First-principles data

DFT (PBE) gives monoclinic ordered Ge$_{0.25}$Si$_{0.75}$ [C2/m] an energy of formation of 0.02 eV per atom.
HSE06 hybrid DFT predicts that monoclinic OsSbS [P2$_1$/c] has a computed smallest direct gap of 2.135 eV. When OsSbS (P21/c) is measured, the band gap is 1.2 eV (thermal gap, from data above 700 K, resistivity vs temperature).
DFT (PBE) predicts that a neutral O monovacancy (V$_{O}$) (site 1 of 6) in orthorhombic ordered Mg$_{0.5}$Zn$_{0.5}$O [Amm2] (pure-element reservoirs, 24-atom supercell) has a defect formation energy of 4.84 eV.
revPBE+D3(BJ) predicts that a neutral C vacancy (site 1 of 2) in 4H-SiC [P63mc] (32-atom cell, C-rich) (remark: doubtful: it includes the strain energy of another functional's geometry) has a defect formation energy of 4.50 eV.